Calculated properties

hexagonal KBaAs in P6<sub>3</sub>/mmc / HSE / calculated bandgap: 1.1 eV
BaMg7Zn5 in Imm2 / r²SCAN / avg. Bader charge (Ba): 0.91 e / avg. Bader charge (Zn): -1.63 e
V2MoO6 in P42/mnm / r²SCAN / Curie point temperature: 452 K / T<sub>MF</sub>: 529 K / paramagnetic Curie–Weiss temperature: 529 K / energy width of the spin-wave spectrum: 202 meV
orthorhombic MgIr<sub>3</sub>B<sub>4</sub> in Cmcm / r²SCAN / volume: 11 A^3/atom
tetragonal Ni<sub>15</sub>CuSn<sub>4</sub> in P4/mmm / r²SCAN / Cu local moment: 0.04 Bohr magnetons
hexagonal HfZr<sub>5</sub>Al<sub>3</sub> in P6<sub>3</sub>/mcm / r²SCAN / product of resistivity and electron mean free path along the least favourable axis: 18.7 ×10⁻¹⁶ Ω m²
tetragonal Fe<sub>4</sub>Ni<sub>15</sub>Cu in P4/mmm / r²SCAN / first-neighbor distance r(Fe–Ni): 2.45 Å / first-neighbor distance r(Ni–Cu): 2.48 Å / shortest Ni–Ni bond length: 2.48 Å
monoclinic Sr<sub>2</sub>YScSe<sub>4</sub> in P2/m / r2SCAN+rVV10 / interband contribution to ε<sub>2</sub> at 0.5 eV: 2.7 / interband contribution to ε<sub>2</sub> at 0.75 eV: 1.9 / interband contribution to ε<sub>2</sub> at 1 eV: 7.4 / interband contribution to ε<sub>2</sub> at 1.25 eV: 4.7 / interband contribution to ε<sub>2</sub> at 1.5 eV: 3.0 / interband contribution to ε<sub>2</sub> at 2 eV: 1.6